Calculated properties

underdense amorphous InGaZnO4 of density 5.53 g/cm³, In atom (neighbours O at 2.14, 2.15, 2.18, 2.25 and 2.31 Å; nearest metal Ga at 3.13 Å; 2.06 Å from the defect) at an O vacancy with one H 2.1 Å away (charge 0; as H on metal; the missing O was bonded to 2 In and 1 Zn; the metals nearest to the vacant site are In at 2.1 Å, In at 2.1 Å, Zn at 2.4 Å, Zn at 3.6 Å and Zn at 3.6 Å) by r²SCAN (remark: a learned potential made the glass; the structure isn't a minimum in HSE06; it may ionize in a larger cell; this form is never the stable one in HSE06) -> Ns↑ − Ns↓ in the atom's PAW sphere 0.046 electrons, p-orbital spin population in the atom's PAW sphere 0.030 electrons, d-projected spin population within the atomic PAW sphere 0.005 electrons